Simulation summary

Er2PdGe6 (Amm2) / DFT (r2SCAN) / formation energy: -0.51 eV atom⁻¹
CoSc7I12 (R-3) / DFT (r2SCAN) / formation energy: -1.26 eV atom⁻¹
Na3Sm2(BO3)3 (Ama2) / DFT (r2SCAN) / formation energy: -2.88 eV atom⁻¹
LaNiSnH2 (P6_3/mmc) / DFT (r2SCAN) / formation energy: -0.64 eV atom⁻¹
SnF3 (Fm-3m) / r2SCAN+rVV10 / formation energy: -2.58 eV atom⁻¹
LaPt3 (Pm-3m) / DFT (r2SCAN) / formation energy: -0.88 eV atom⁻¹
In2Sn17 (P1) / r2SCAN+rVV10 / formation energy: 0.08 eV atom⁻¹
Ba2Nb5O9 (P4/mmm) / DFT (r2SCAN) / formation energy: -2.82 eV atom⁻¹
SrNi2Be3Al6 (P6/mmm) / DFT (PBE) / formation energy: -0.30 eV atom⁻¹
β-P4S5 / DFT (r2SCAN) / formation energy: -0.18 eV atom⁻¹ [measured: P4S5 (P21): formation enthalpy -72.8 kcal/mol (298 K)]
BaLa3SnSe3 (Pm-3m) / r2SCAN+rVV10 / formation energy: -1.97 eV atom⁻¹
K3InF6 (R-3) / DFT (r2SCAN) / formation energy: -2.99 eV atom⁻¹
ThSn2 (Cmcm) / r2SCAN+rVV10 / formation energy: -0.62 eV atom⁻¹
ScAu2Be2 (I4/mmm) / DFT (r2SCAN) / formation energy: -0.39 eV atom⁻¹
Li2ThCl6 (P-31m) / r2SCAN+U / formation energy: -2.28 eV atom⁻¹
RbAlS8 (I-4) / r2SCAN+rVV10 / formation energy: -0.46 eV atom⁻¹
Pd2CuSn (I4/mmm) / DFT (r2SCAN) / formation energy: -0.39 eV atom⁻¹
half-Heusler TiRhSb / DFT (r2SCAN) / formation energy: -0.94 eV atom⁻¹
In2Se3 (C2) / HSE06+D3 / formation energy: -0.63 eV atom⁻¹ [measured: In2Se3 (hexagonal): formation enthalpy -326 kJ/mol]
CuSi2P2 (Cm) / DFT (r2SCAN) / formation energy: -0.13 eV atom⁻¹
MgGeN2 (I-42d) / r2SCAN+rVV10 / formation energy: -0.76 eV atom⁻¹
Mg2ZnIn (P4/mmm) / DFT (PBEsol) / formation energy: -0.07 eV atom⁻¹
AgVO3 (Pmc2_1) / DFT (r2SCAN) / formation energy: -1.83 eV atom⁻¹
GaGeSe (P-3m1) / optB86b-vdW / formation energy: -0.36 eV atom⁻¹
Au2InGaS4 (P2/m) / DFT (r2SCAN) / formation energy: -0.49 eV atom⁻¹
CaTh2N2Se2 (R-3m) / DFT (r2SCAN) / formation energy: -2.23 eV atom⁻¹
TaO2F (P4/mmm) / DFT (r2SCAN) / formation energy: -3.12 eV atom⁻¹
NaZnN (P42/mmc) / DFT (r2SCAN) / formation energy: -0.05 eV atom⁻¹
In3TaTe4 (I-43m) / rev-vdW-DF2 / formation energy: -0.17 eV atom⁻¹
BaPdSb (P-6m2) / DFT (r2SCAN) / formation energy: -1.03 eV atom⁻¹
LaGeSi (P-6m2) / DFT-LDA / formation energy: -0.67 eV atom⁻¹
Ti3RhN (P4/mmm) / DFT (r2SCAN) / formation energy: -1.17 eV atom⁻¹